DFT results

| formula | symmetry | case | method | remark | result |
|---|---|---|---|---|---|
| MgBeSe2 (magnesium beryllium selenide) | I-42d, No. 122 | Be on the Mg site | r2SCAN with HSE06 band edges | - | number of unpaired electrons in the +1 charge state 1; number of unpaired electrons in the 0 charge state 0.00 |
| aluminium nitride (AlN) | - | N self-interstitial | HSE06 | - | total magnetic moment in charge state +3 0 μ_B; total magnetic moment in charge state +2 1 μ_B; total magnetic moment in charge state +1 2 μ_B; total magnetic moment in charge state 0 1 μ_B; total magnetic moment in charge state -1 0 μ_B; total magnetic moment in charge state -3 0 μ_B |
| LiGeBO4 | I-4, No. 82 | Sb at the Ge position | r2SCAN with HSE06 band edges | further charges may be stable | photoluminescence linewidth at room temperature for recombination of a valence-band hole with the defect in charge state -1 0.81 eV |
| (100)-oriented L21 Co2CrAl surface | - | top layer CrAl, then 2 Co | r2SCAN | - | E_vac − EF 4.00 eV |
| PX-phase lead titanium oxide | - | self-trapped hole | r2SCAN | - | self-trapping energy EST 0.44 eV; energy level above the valence band maximum 1.37 eV; structural distortion energy ΔE_dist 0.93 eV; hopping energy barrier E_hop 0.16 eV |
| Nb2OF8 | P2/c, No. 13 | H interstitial | r2SCAN+rVV10 with HSE06 band edges | - | number of unpaired electrons in the +1 charge state 0.00; number of unpaired electrons in the 0 charge state 1; number of unpaired electrons in the -1 charge state 0.00 |
| UPdGa intermetallic | P-62m, No. 189 | (0001) facet, top layer Pd2Ga3, then U3Pd and, on the other side, top layer U3Pd, then Pd2Ga3 | r2SCAN | - | mean surface excess energy per unit area 1.58 J m⁻²; half the trace of the mean surface stress tensor (tensile positive) 1.6 N/m |
| Y5Mo2O12 (yttrium molybdenum oxide) | C2, No. 5 | neutral Y monovacancy, site 4c at 0.19 0.5 0.32, Y-rich | r2SCAN+U | - | ΔM_net -3 μ_B |